The reaction C8H11O3Si* + H2 → C8H12O3Si + H* at a full inhibitor layer of trimethoxy(phenyl)silane (bound by SiPh(OMe)3 + H* → SiC8H11O2* + CH4O; 1.8 per nm²) on a-Al$_{2}$O$_{3}$ with an OH site density of 7.2 sites/nm² (simulation cell cross-section 1.11 nm²) was studied in optB88-vdW//r²SCAN+rVV10 (remark: r2SCAN+rVV10 missed its lab check on layers' densities and losses; one patch of a glass that a learned potential made; other bonds change too; the slab has a lower form), where its reaction energy (from the separated reactants to the adsorbed products) equals 1.32 eV, its reaction energy (from the separated reactants to the separated products) equals 3.33 eV and its desorption energy of the gaseous product equals 2.01 eV.
Within HSE06-D3(BJ)//r²SCAN+rVV10, the reaction Hf(NMe2)4 → HfC8H24N4(H)* (in which the surface's O-H bond parts, with what it took from the surface in brackets; Hf(NMe2)4 = tetrakis(dimethylamido)hafnium) at a full inhibitor layer of imidazole (bound by imidazole + OH* → C3H3N2* + H2O; 3.3 per nm²) on a-HfO$_{2}$ with an OH site density of 6.7 sites/nm² (simulation cell cross-section 1.19 nm²) (remark: not checked against measurements; one patch of a glass that a learned potential made) is found to have a reaction energy (from the separated reactants to the adsorbed products) of -1.97 eV.
Within rev-vdW-DF2//r²SCAN+rVV10, the reaction Si(OH)(OtBu)3 → C12H27O4Si* + H* (by O-H scission, and then H2O leaves to the gas; Si(OH)(OtBu)3 = tris(tert-butoxy)(hydroxy)silane) at a full inhibitor layer of (dimethylamino)trimethylsilane (bound by SiMe3(NMe2) + H* → SiC3H9* + C2H7N; 2.8 per nm²) on a-SiO$_{2}$ with an OH site density of 4.1 sites/nm² (simulation cell cross-section 1.45 nm²) (remark: not checked against measurements; one patch of a glass that a learned potential made; the slab has a lower form) is found to have a reaction energy (from the separated reactants to the adsorbed products) of 2.40 eV and a reaction energy (from the separated reactants to the separated products) of 2.46 eV.
The reaction [C5H7O2]* + Ru(chd)(CO)3 → [C5H7O2]Ru(chd)(CO)2* + CO (Ru(chd)(CO)3 = tricarbonyl(1,3-cyclohexadiene)ruthenium) at a full inhibitor layer of acetylacetone (enol) (bound by Hacac → C5H7O2* + ½ H2; 2.7 per nm²), less one molecule per cell, on clean (111) facet of Cu (simulation cell cross-section 1.48 nm²) was studied in r²SCAN+rVV10 (remark: not checked against measurements), where its reaction energy (from the separated reactants to the adsorbed products) equals -0.21 eV and its reaction energy (from the separated reactants to the separated products) equals 0.73 eV.
Within rev-vdW-DF2//r²SCAN+rVV10, the reaction Ge-H* + RuO4 → Ge-(RuO4·H)* on Si-OH/Ge-H-terminated Si$_{0.5}$Ge$_{0.5}$(100), every dimer having OH on its Si and H on its Ge, on alternate sides of the row (simulation cell cross-section 1.22 nm²) (remark: not checked against measurements; one random arrangement of the alloy) is found to have a reaction energy (from the separated reactants to the adsorbed products, with the surface annealed) of -2.88 eV.
Within RPBE//r²SCAN+rVV10, the reaction Si(NCO)4 → Si(NCO)3* + NCO* on bare Ru(0001) (1.01 nm² cell) (remark: not checked against measurements) is found to have a reaction energy (from the separated reactants to the adsorbed products, with the surface annealed) of 0.25 eV.
The reaction O-H* + Ru(PhEt)(Et-chd) → O-Ru(Et-chd)(PhEt·H)* (Ru(PhEt)(Et-chd) = (1-ethyl-1,4-cyclohexadiene)(ethylbenzene)ruthenium) on TiN(111), with a full layer of O in the places of the next N, and H on one O in three (0.93 nm² cell) was studied in RPBE//r²SCAN+rVV10 (remark: not checked against measurements; the path runs on past a lower product), where its reaction energy (from the separated reactants to the adsorbed products) equals 1.89 eV.
The reaction RuCp2 → Ru(C5H5)* + C5H5* (RuCp2 = bis(cyclopentadienyl)ruthenium) on amorphous MoO$_{3}$ with 4.1 × 10¹⁴ OH/cm² (model of Mo native oxide) (simulation cell cross-section 1.46 nm²) was studied in optB88-vdW//r²SCAN+rVV10 (remark: not checked against measurements; one patch of a glass that a learned potential made), where its reaction energy (from the separated reactants to the adsorbed products) equals 1.23 eV.